Task: estimate the r2SCAN + T-matrix and Boltzmann transport result for Al_{i} in rock-salt MgO (1×10²⁰ cm⁻³ of defects in the +1 charge state, neglecting phonon-carrier scattering) (remark: this method missed its lab check on dopants that give free carriers; the defect's scattering is probably a little low).
Answer: lattice thermal conductivity κ_L at 300 K with the defect modeled as a massless force-constant perturbation 29.9 W/m·K

Task: estimate the r2SCAN-D4//ωB97X-D3(BJ) result for the addition channel of the gas-phase MoO2Br2 + HBr reaction leading to MoO(OH)Br3 (remark: not checked against measurements; part of the path wasn't followed, so the barrier may be higher).
Answer: activation enthalpy ΔH‡ at 298 K for the singlet pathway from isolated reactants 39.2 kJ/mol